First-principles data

Formula, Case, Method, Remark, Result
isolated neutral Ar–As atom pair, "lowest electronic state found, head-on collision, by centre-of-mass energy", scalar-relativistic Hartree-Fock, not checked against measurements, distance of closest approach at 1000 eV 0.524 Å; distance of closest approach at 3000 eV 0.3495 Å
an extra Cu atom in amorphous SiOₓ with x = 1.75, "charge +1, mean over cells", r2SCAN meta-GGA, the glass is a bond-switching model, total magnetic moment in the initial state of migration 0 Bohr magnetons; first-neighbor distance of Cu at the starting point of the migration path 1.96 Å; lattice strain energy of the amorphous network before the migration jump 0.50 eV
HCOOH/Ru(10-15), -, RPBE//rev-vdW-DF2, "the same calculation in rev-vdW-DF2 missed its lab check; some starts fell apart, so it may be short-lived", "adsorption energy (negative values indicate binding) -0.52 eV; formation energy (gas-phase references: H2O, CH4, H2) 1.61 eV"
the gas-phase ion-pair formation e⁻ + InH(OtBu) → InH⁻ + OtBu⁺ (rearranged) + e⁻, -, B2GP-PLYP-D3(BJ)//ωB97X-D3(BJ), not checked against measurements, thermodynamic threshold (T = 0 K) 7.57 eV
amorphous HfSiO4 network, "reaction Si-O + H2 → Si-H + H-O of one molecule with one Si-O bond, at one 1.59 Å bond picked for a low transition state, with the attacked Si bonded to 4 O, and the leaving O to 1 Si and 1 Hf at an angle of 103° to the bond", r2SCAN+rVV10, a learned potential made the glass, calculated E_g(Γ) before the molecule arrives 4.76 eV; calculated HOMO–LUMO gap of the reactant-complex cell at Γ 4.75 eV
α-cristobalite SiO2(101) with 4.9 single silanols per nm², "band of the O-H stretch of hydrogen-bonded OH bonded to Si (the highest in wavenumber of 3 such; one mode per cell) at the reacting site after the step O-H* + Si(nPr)(OMe)3 → O-Si(nPr)(OMe)2* + MeOH, 1.6 nm² cell", DFT (PBEsol), "not checked against measurements; the product may have lower forms; rough, from few k-points", "infrared band strength per cell, summed over the two in-plane axes 700 km/mol"
tetragonal P42/nmc HfO2 supercell with substitutional Ce clustered on adjacent positions making up 12.5% of the cation sublattice, "stress-free, Hf28Ce4O64 cell", HSE06 hybrid DFT, "not checked against measurements; the tetragonal cell is distorted, and is tetragonal only on average", calculated energy gap (counting any defect levels) 4.05 eV
the reaction Ir(cyclo[C(CHCH3)CHCHCHCH])(cod)* → Ir(cod)* + cyclo[C(CHCH3)CHCHCHCH]* on Al/Ir-terminated IrAl(110), "cod: 1,5-cyclooctadiene", rev-vdW-DF2, this method puts whole depositions too far uphill, "surface reaction energy ΔE, each adsorbate in its own cell -0.98 eV"
clean RuAl(110) slab, "Cl atom (bonded to Ru of the surface) of intact adsorbed SOCl2, coverage 1.00 per nm²", r2SCAN ΔSCF on r2SCAN+rVV10 geometries, "its lab check passed, but had no case like this; partly dissociated, with a bond stretched by over 18%; at best metastable, as a reacted form is lower", binding energy E_b of the chlorine 2p3/2 level with respect to the Fermi energy after calibration to one experimental line 197.77 eV
beta-Mo2N, -, HSE06 hybrid DFT, not checked against measurements; the lattice has imaginary phonons at 295 K in one or more functionals, "a-axis ρ₀λ figure of merit in the constant-mean-free-path approximation 8.23 ×10⁻¹⁶ Ω m²; c-axis ρ₀λ figure of merit in the constant-mean-free-path approximation 8.98 ×10⁻¹⁶ Ω m²; directionally averaged resistivity–mean free path product, constant-λ approximation 8.46 ×10⁻¹⁶ Ω m²"
corundum (Al2O3), "O self-interstitial (O_i), charge -2, C2 symmetry, atom: the defect's O, with 4 Al and 3 O as neighbours", r2SCAN meta-GGA, -, single-atom spring constant k_max along the stiffest direction with all other atoms clamped 34.1 eV/Å²; on-site force constant along the intermediate principal axis (all other atoms fixed) 20.6 eV/Å²; on-site force constant along the softest direction (all other atoms fixed) 18.2 eV/Å²
"SiMe3(NMe2) adsorbed on Mo(110), with half a layer of O in threefold hollows (2×1)", "coverage 0.89 per nm², intact", r2SCAN+rVV10, -, shortest adsorbate–surface N–Mo distance 2.72 Å; largest change in Si-N bond length on adsorption 0.093 Å; largest change in C-N bond length on adsorption 0.028 Å
"breaking of the Si-Ge bond in a cluster model of SiGe, SiH2(OH)-GeH3, on reaction with OH⁻ in the aqueous phase", "3 further explicit waters, etchant at 1 mol/L, associative path", ωB97M-V/C-PCM//B3LYP-D4, "this method missed its lab check; in ωB97M-V/SMD it lies below a neighboring minimum, so is no barrier from that side", "relative free energy of TS2 at 25 °C (Si-Ge cleavage, separated reactants taken as zero) -7.9 kJ/mol"
a vacancy of O at the 180° domain wall on (11-20) in R3c LiNbO3, "the Y wall, charge +2, defect at (0.25, 0.625, 0.875) of the non-polar parent's rhombohedral cell, one defect per 82 Å² of wall", r2SCAN on r2SCAN+rVV10 geometries, "not checked against measurements; uncorrected for its images' field, which can attract the wall", defect–domain-wall binding energy (positive = attractive) 0.070 eV; unsigned energy difference of the defect between the two domains 0.026 eV
"substrate-free TiO2 film (tetragonal rutile, P42/mnm) with (110) orientation and 4 layers of cations", "in-plane lattice relaxed, with areas as cut, bare", HSE06 on r2SCAN+rVV10 geometries, this method missed its lab check; the k-mesh can miss a band edge, ionization energy from the bulk VBM averaged over both surfaces 8.20 eV
the aqueous cleavage of the Si-O bond of Si(OH)F2-OSi(OH)3 (a cluster model of SiO2) by acid hydrolysis with H3O⁺, "3 further explicit waters, etchant at 1 mol/L, associative path", ωB97M-V/C-PCM//B3LYP-D4, "this method missed its lab check; probably too high, as the hydronium must stay beside the bond", "G_rel of the 3rd intermediate (adduct, T = 25 °C, zero at isolated reactants) 66.6 kJ/mol; ΔG‡ of TS4 (Si–O bond scission) measured from the separated reactants at 25 °C 74.9 kJ/mol; Gibbs free energy of the product complex relative to the separated reactants at 25 °C 51.1 kJ/mol"
t-HfO2:Mg (P42/nmc) with 9.38% Mg on the cation sublattice and 4.69% charge-compensating V_O on the O sublattice, "stress-free, one quasi-random Hf29Mg3O61 cell", DFT-LDA, "not checked against measurements; the tetragonal cell is distorted, and is tetragonal only on average; nearer to cubic than to tetragonal", one third of the trace of the optical dielectric tensor 4.97
gaseous MgCpBr, name: bromo(cyclopentadienyl)magnesium, binary-encounter-Bethe (BEB) theory on Hartree-Fock orbitals with an ωB97M-V threshold, not checked against measurements, total ionisation cross section σ_ion for 70 eV electrons 16.9 Å²; total ionisation cross section σ_ion for 100 eV electrons 16.1 Å²; total ionisation cross section σ_ion for 200 eV electrons 12.4 Å²; total ionisation cross section σ_ion for 500 eV electrons 7.08 Å²; total ionisation cross section σ_ion for 1000 eV electrons 4.25 Å²
(111) surface of silicon with one F atop every top-layer Si atom, "etch step (*Si)3Si• + CH3Cl(g) → (*Si)3SiCl + CH3(g) (the dangling bond taking Cl from CH3Cl), 1.15 nm² cell", HSE06-D3(BJ)//r2SCAN+rVV10 with a CCSD(T) cluster correction, not checked against measurements, "adsorption energy before reaction (negative if bound) -0.30 eV; reaction energy from the separated reactants to the separated products -0.47 eV; reaction energy before product desorption, relative to the separated reactants -0.57 eV; E_des of the gaseous product 0.09 eV"
H-covered GaN(0001)-2×2 with N adatoms, "reaction GaCl3(g) + H* → GaCl2* + HCl(g) (exchange with a surface group; the molecule's Cl atom bonds to the surface group's H atom, and the rest of the molecule stays on the surface) at a surface N adatom, 1.05 nm² cell", transition-state theory on rev-vdW-DF2//r2SCAN+rVV10, not checked against measurements; the products lie above the transition state; the saddle may be that of another motion, log10 of the rate in s⁻¹ per unoccupied site for gas-phase reactant at 1 Torr crossing the barrier at 1100 °C 2.2; log10 of the rate coefficient in s⁻¹ for crossing the barrier out of the adsorbed state at 700 °C -0.8; log10 of the rate coefficient in s⁻¹ for crossing the barrier out of the adsorbed state at 900 °C 1.8; log10 of the rate coefficient in s⁻¹ for crossing the barrier out of the adsorbed state at 1100 °C 3.6
"amorphous mixed oxide of indium, gallium and zinc in the atomic proportions 1:2:1", "In atom (bonded to 6 O at 2.10 to 2.21 Å), defect-free, quenched sample 2", HSE06 on r2SCAN geometries, "such values missed their lab check, which had only other elements; a learned potential made the glass; the sign means little, as η is near 1", ¹¹⁵In nuclear quadrupole coupling constant (C_Q) -88 MHz
the transition state of the gas-phase abstraction Ir(EtCp)(cod) + CH3 → Ir(cyclo[C(CHCH3)CHCHCHCH])(cod) + CH4, "doublet path; cod: 1,5-cyclooctadiene", ωB97X-D3(BJ), -, magnitude of ν_imag 1710 1/cm; sum of Hirshfeld charges on the atoms of the first reactant 0.02 e; integrated spin density on the atoms of reactant 1 0.47
amorphous indium-zinc oxide (1:1 In:Zn), "O atom (bonded to 1 In and 3 Zn; 3.24 Å from the defect) at interstitial H (charge -1; as a hydroxyl; nearest metals In at 2.7 Å, In at 2.7 Å, In at 2.9 Å, In at 3.1 Å and Zn at 3.1 Å)", r2SCAN meta-GGA, "such values missed their lab check; a learned potential made the glass; it may ionize in a larger cell; metals trap two of the electrons, and in HSE06 such forms are almost never as stable as charge +1; includes a lasting rearrangement of the glass", ¹⁷O NMR quadrupolar coupling parameter C_Q 1.60 MHz; quadrupolar asymmetry parameter η_Q 0.63
a-HfO2 slab with 6.7 surface OH per nm², "reaction C3H9OSi* + H2O → C3H10OSi + OH* at a full inhibitor layer of (diethylamino)trimethylsilane (bound by SiMe3(NEt2) + H* → SiC3H9* + C4H11N; 2.5 per nm²), 1.19 nm² cell", r2SCAN+rVV10, this method missed its lab check on layers' densities and losses; one patch of a glass that a learned potential made, activation energy from the adsorbed state 0.80 eV; TS energy relative to separated reactants 0.00 eV; E(adsorbed products) − E(separated reactants) -0.03 eV; reaction energy from the separated reactants to the separated products 0.42 eV; by-product desorption energy 0.46 eV